Computed values

1. Ba5La19Bi3S29 (P1): DFT (r2SCAN) B_0 61 GPa
2. hexagonal Al3BS2 (P63/mmc): hybrid DFT (HSE06) calculated direct gap E_g^dir 2.09 eV, calculated density 2.20 g/cc, formation energy with respect to competing phases -7 meV per atom
3. monoclinic Be2PN3 (Cc), temperature: 300: DFT (r2SCAN) lattice thermal conductivity along [001] at room temperature obtained by solving the BTE with r2SCAN force constants 160.08 W/mK
4. rhombohedral Pt3Ga2 (R-3), (10-17) face: DFT (PBEsol) WF 4.98 eV
5. ZnSc8Ti9N18 (C2/m), (13-2) surface: DFT (r2SCAN) surface energy σ 1.35 J m⁻²
6. CsBa2Ir (Cmcm): DFT (r2SCAN) Fermi velocity (RMS average) 3.25 10⁵ m/s, a-axis plasma frequency 2.25 eV, plasma frequency along the b axis 1.68 eV, Drude plasma frequency for E ∥ c 2.33 eV
7. trigonal Pb3CuSbSe5 (P3m1): hybrid DFT (HSE06) calculated direct gap E_g^dir 0.30 eV, calculated density 7.38 g/cc, formation energy with respect to competing phases 39 meV per atom
8. cubic MnFe (Pm-3m), double counting: fixed, bands: r2scan, kelvin: 600: r2SCAN+DMFT at 600 K with a fixed double counting, paramagnetic, with an assumed rate for phonons electrical resistivity at 600 K from dynamical mean-field theory 92 uOhm cm, Seebeck coefficient S of the paramagnetic phase at T = 600 K from DMFT 1 μV K⁻¹
9. Cu3Zn (I4/mmm): DFT (r2SCAN) heat of formation -0.07 eV per atom [experiment: Cu3Zn (phase not stated): formation enthalpy -30.1 kJ/mol (298 K)]
10. tetragonal Na2ZnSiSe4 (I-42m): DFT (r2SCAN) ε_elec from r2SCAN 5.43
11. monoclinic KCaMoReO8 (P2/c), temperature: 300: hybrid DFT (HSE06) κ_L along c at room temperature (HSE06, phonon BTE) 1.06 W/mK
12. tetragonal Rh4Pd4Ge (I4/mmm): DFT (r2SCAN) volume 14.3 Å^3/atom
13. orthorhombic NaAlBiSb3 (Pnma), (001) face: r2SCAN+rVV10 surface energy σ 0.49 J m⁻²
14. trigonal PbDyBi3Si3O13 (P3), temperature: 300: Boltzmann equation in r2SCAN average κ_L at room temperature (BTE, r2SCAN) 0.80 W/mK, smallest eigenvalue of the κ_L tensor at room temperature (r2SCAN-BTE) 0.71 W/mK, ratio of largest to smallest principal lattice thermal conductivity at room temperature from the phonon Boltzmann equation at the r²SCAN level 1.19, mean phonon Γ/ω (r2SCAN, 300 K) 6.7 %, relative coherence contribution to the lattice thermal conductivity at room temperature (r2SCAN) 69 %
15. Al3SiBC2 (R3m): HSEsol calculated band gap E_g 0.72 eV
16. KAlTaN3 (Cc): r2SCAN+rVV10 calculated density 5.54 g/cc, formation energy with respect to competing phases 85 meV per atom, cohesive energy (E_coh) 5.80 eV per atom